Simulation summary

Within LDA, ZnAl2SiAs4 [I-42m] is found to have a formation energy per atom of -0.33 eV per atom.

Within rSCAN, a two-dimensional (2D) nanosheet of yttrium indium selenide YInSe3 [P3m1] (number of layers: 1) (remark: doubtful: it includes the strain energy of another functional's geometry) is found to have a formation energy per atom of -1.39 eV per atom.

Within r²SCAN, BaH2SSr [C2/m] is found to have a formation energy per atom of -1.34 eV per atom.

Within r²SCAN, CdGa4SSb4 [R3m] is found to have a formation energy per atom of -0.34 eV per atom.

intermetallic MnFeCo2 [I-4m2] was studied in AM05 (remark: doubtful: it includes the strain energy of another functional's geometry), where its formation energy per atom equals 0.07 eV per atom.

Within MACE-MPA-0+D3(BJ) (machine-learned potential), the strontium zinc oxide SrZnO2 [R-3m] is found to have a formation energy per atom of -2.14 eV per atom.

Within HSE06, Sc2Au3In [P-3m1] (remark: doubtful: it includes the strain energy of another functional's geometry) is found to have a formation energy per atom of -0.75 eV per atom.

AlAs3In5Sb3 [Amm2] was studied in SevenNet-l3i5 (machine-learned potential), where its formation energy per atom equals -0.01 eV per atom.